compound  functional  remark  result
Bi₃Lu gate on a-HfO₂  DFT-r2SCAN  a learned potential made the glass  workfunction of the detached gate metal 3.624 eV; unrelaxed Wad 1.332 J/m²
crystalline Ta₃Al gate on a-ZrO₂, with 7 interfacial O atoms per nm²  DFT-r2SCAN  a learned potential made the glass  workfunction of the detached gate metal 4.921 eV; unrelaxed Wad 3.304 J/m²
crystalline Ni₃Nb gate on a-Al₂O₃, with 2 interfacial O atoms per nm²  DFT-r2SCAN  a learned potential made the glass  workfunction of the detached gate metal 4.721 eV; unrelaxed Wad 2.859 J/m²
crystalline MoTiN2 on amorphous HfO2 with 2 O/nm² between them  DFT-r2SCAN  a learned potential made the glass  workfunction of the detached gate metal 4.850 eV; unrelaxed Wad 3.823 J/m²
crystalline Ir3Re on amorphous Al2O3 with 7 O/nm² between them  DFT-r2SCAN  a learned potential made the glass  workfunction of the detached gate metal 6.313 eV; unrelaxed Wad 1.638 J/m²
Ag₃Mo gate on a-ZrO₂  DFT-r2SCAN  a learned potential made the glass  workfunction of the detached gate metal 4.094 eV; unrelaxed Wad 0.784 J/m²
crystalline TiC gate on a-ZrO₂, with 7 interfacial O atoms per nm²  DFT-r2SCAN  a learned potential made the glass  workfunction of the detached gate metal 5.400 eV
largely disordered Zr3Ni on amorphous ZrO2 with 7 O/nm² between them  DFT-r2SCAN  a learned potential made the glass  workfunction of the detached gate metal 3.468 eV